Q: What does BLYP give for Pt3Zn3Sn2 in Pm (remark: doubtful: it relaxed to a cell whose proportions differ from the given one's by over 8%)?
A: The ΔH_f is -0.35 eV/atom.

Q: What does LAK give for Sr2ZrTiO6 in P4/mmm, #123 (remark: doubtful: it includes the strain energy of another functional's geometry)?
A: The ΔH_f is -3.54 eV/atom.

Task: estimate the DFT-LDA result for TaMoS4 in P-6m2 (remark: doubtful: it includes the strain energy of another functional's geometry).
Answer: ΔH_f -1.15 eV/atom

Task: estimate the DFT-LDA result for AlZrTaC3 in C2/c, #15 (remark: doubtful: it includes the strain energy of another functional's geometry).
Answer: ΔH_f -0.34 eV/atom

Task: estimate the DFT (PBE) result for InAl2 in Immm, #71.
Answer: ΔH_f 0.15 eV/atom

Task: estimate the SevenNet-0 (machine-learned potential) result for NdAuPb in P63mc, #186.
Answer: ΔH_f -0.67 eV/atom

When LiI (cubic, Fm-3m) is measured, the formation enthalpy is -271 kJ/mol.
Task: estimate the DFT (PBE) result for hexagonal lithium iodide.
Answer: ΔH_f -1.51 eV/atom

Task: estimate the PBEsol+D3(BJ) result for Cs3IBr2 in P-6m2, #187.
Answer: ΔH_f -1.96 eV/atom